| formula | symmetry | functional | remark | result | experimental value |
|---|---|---|---|---|---|
| InBaI3 | #62 | G0W0 with the Bethe-Salpeter equation (from r²SCAN) | - | computed optical gap E_opt from G_0W_0 plus the Bethe-Salpeter equation 4.21 eV; G0W0-BSE energy of the first direct exciton 4.21 eV; computed exciton binding energy included in the optical gap 0.46 eV | - |
| SrBa2Cs2O4 | #164 | G0W0 with the Bethe-Salpeter equation (from r²SCAN) | estimated for the indirect exciton, with the direct one at 2.93 eV | computed optical gap E_opt from G_0W_0 plus the Bethe-Salpeter equation 2.74 eV | - |
| Al2Ge5O13 | #15 | G0W0 with the Bethe-Salpeter equation (from r²SCAN) | - | computed optical gap E_opt from G_0W_0 plus the Bethe-Salpeter equation 5.44 eV; G0W0-BSE energy of the first direct exciton 5.44 eV; computed exciton binding energy included in the optical gap 0.31 eV | - |
| cubic perovskite CdCsF3 | #221 | G0W0 with the Bethe-Salpeter equation (from r²SCAN) | estimated for the indirect exciton, with the direct one at 7.64 eV | computed optical gap E_opt from G_0W_0 plus the Bethe-Salpeter equation 6.17 eV | - |
| RhSc3S6 | #43 | G0W0 with the Bethe-Salpeter equation (from r²SCAN) | - | computed optical gap E_opt from G_0W_0 plus the Bethe-Salpeter equation 1.99 eV; G0W0-BSE energy of the first direct exciton 2.00 eV; computed exciton binding energy included in the optical gap 0.40 eV | - |
| ordered Mg0.8Cd0.2O | #12 | G0W0 with the Bethe-Salpeter equation (from r²SCAN) | estimated for the indirect exciton, with the direct one at 5.45 eV | computed optical gap E_opt from G_0W_0 plus the Bethe-Salpeter equation 4.94 eV | - |
| MgBi2S4 | #227 | G0W0 with the Wannier-Mott model (from r²SCAN) | estimated for the indirect exciton, with the direct one at 2.94 eV, and with the binding by the Wannier-Mott model | computed optical gap E_opt from G_0W_0 plus the Bethe-Salpeter equation 2.52 eV | - |
| Sr2Si3O8 | #14 | G0W0 with the Bethe-Salpeter equation (from r²SCAN) | - | computed optical gap E_opt from G_0W_0 plus the Bethe-Salpeter equation 6.80 eV; G0W0-BSE energy of the first direct exciton 6.80 eV; computed exciton binding energy included in the optical gap 0.85 eV | - |
| K2Sn2O3 | I213 | G0W0 with the Wannier-Mott model (from r²SCAN) | with the binding by the Wannier-Mott model | computed optical gap E_opt from G_0W_0 plus the Bethe-Salpeter equation 2.51 eV; G0W0-BSE energy of the first direct exciton 2.56 eV | - |
| Al11Ga4Li5O10N10 | #26 | G0W0 with the Bethe-Salpeter equation (from r²SCAN) | - | computed optical gap E_opt from G_0W_0 plus the Bethe-Salpeter equation 5.60 eV; G0W0-BSE energy of the first direct exciton 5.60 eV; computed exciton binding energy included in the optical gap 0.33 eV | - |
| MoV2TiO10 | #4 | G0W0 with the Bethe-Salpeter equation (from r²SCAN) | estimated for the indirect exciton, with the direct one at 2.85 eV | computed optical gap E_opt from G_0W_0 plus the Bethe-Salpeter equation 2.72 eV | - |
| CaLi2OS | #194 | G0W0 with the Bethe-Salpeter equation (from r²SCAN) | - | computed optical gap E_opt from G_0W_0 plus the Bethe-Salpeter equation 5.53 eV; G0W0-BSE energy of the first direct exciton 5.53 eV; computed exciton binding energy included in the optical gap 0.42 eV | - |
| CsBa3CN5F4 | #67 | G0W0 with the Bethe-Salpeter equation (from r²SCAN) | - | computed optical gap E_opt from G_0W_0 plus the Bethe-Salpeter equation 4.36 eV; G0W0-BSE energy of the first direct exciton 4.36 eV; computed exciton binding energy included in the optical gap 1.26 eV | - |
| Sn2(AsO4)(PO4)(OH)2·2H2O | #1 | G0W0 with the Bethe-Salpeter equation (from r²SCAN) | - | computed optical gap E_opt from G_0W_0 plus the Bethe-Salpeter equation 5.77 eV; G0W0-BSE energy of the first direct exciton 5.78 eV; computed exciton binding energy included in the optical gap 0.78 eV | - |
| VO(NO3)3 | P21/c | G0W0 with the Bethe-Salpeter equation (from r²SCAN) | - | computed optical gap E_opt from G_0W_0 plus the Bethe-Salpeter equation 3.58 eV; G0W0-BSE energy of the first direct exciton 3.61 eV; computed exciton binding energy included in the optical gap 2.70 eV | - |
| YAG (Al5Y3O12) | #230 | G0W0 with the Bethe-Salpeter equation (from r²SCAN) | - | computed optical gap E_opt from G_0W_0 plus the Bethe-Salpeter equation 6.63 eV; G0W0-BSE energy of the first direct exciton 6.63 eV; computed exciton binding energy included in the optical gap 0.79 eV | optical gap 6.2 eV (garnet, approximate, ultraviolet absorption) |